transition-state theory on r²SCAN+rVV10 run on amorphous SiO2 with 4.1×10¹⁴ OH/cm², reaction O-H* + HfCl4 → O-HfCl3* + HCl at a full inhibitor layer of acetic acid (bound by AcOH + OH* → C2H3O2* + H2O; 3.4 per nm²), less one molecule per cell,, 1.45 nm² supercell, gas pressure 10 Pa (remark: not checked against measurements; one patch of a glass that a learned potential made; the slab has a lower form; with estimated vibrations) finished: Arrhenius activation energy of the surface reaction starting from the adsorbed state at 250 °C = 0.76 eV, log10 of the first-order pre-exponential factor for reaction of the adsorbed species in s⁻¹ at 250 °C = 13.1, base-10 logarithm of the unimolecular rate constant from the adsorbed state in s⁻¹ at 250 °C = 5.8, log10(k_−1/s⁻¹) for the reverse step at 250 °C = 10.8, log10 of the reaction probability per surface collision at 250 °C = -0.2
r2SCAN meta-GGA run on wurtzite GaN with Er on 8.33% of the cation sites, stress-free, one quasi-random Ga44Er4N48 cell (remark: not checked against measurements) finished: static dielectric constant perpendicular to c at fixed strain = 10.04, static dielectric constant parallel to c at constant strain, ε_∥^S = 11.44